AlAs<sub>2</sub>In<sub>3</sub>Sb<sub>2</sub> (Amm2, #38), neutral antimony-on-aluminum antisite (Sb<sub>Al</sub>), 32-atom supercell by HSE12s+SOC -> theoretical widest gap near the Fermi level 0.389 eV, theoretical gap between filled and empty levels 0.389 eV
KN2O2SF5 (P21/m), Cl substituting for S, 1 in 4 by GW (G0W0 from HSE06) -> theoretical widest gap near the Fermi level 4.842 eV, theoretical gap between filled and empty levels 4.842 eV
zinc-blende ZnSe (F-43m), P substituting for Zn, 1 in 16 by DFT (r2SCAN) -> theoretical widest gap near the Fermi level 1.398 eV, theoretical gap between filled and empty levels 0.000 eV [experiment: undoped ZnSe (F-43m): band gap 2.67 eV (300 K, direct)]
CI<sub>2</sub>Y<sub>2</sub> (P-3m1, #164), neutral carbon-site vacancy (V<sub>C</sub>), 45-atom supercell by HSE06+D3(BJ) (remark: doubtful: the k-mesh, or the interpolation on it, may be too coarse) -> theoretical widest gap near the Fermi level 0.816 eV, theoretical gap between filled and empty levels 0.204 eV, net spin moment of the cell 2 μB, largest spin moment on one atom 0.068 μB